Simulation summary

Crystal; Space group; System; Method; Calculated energy gap [eV]
ordered GaSe0.5S0.5; #160; -1% isotropic strain within the (0001) plane; HSE06@PBE; 2.18
CuNCO; #11; -; TPSSh; 3.99
MnS6F2; C2/m; spins alternating (001) planes; HSE06 hybrid DFT; 2.49
LuNb2Al4; #139; +3% isotropic strain within the (001) plane; N12-SX; 0.00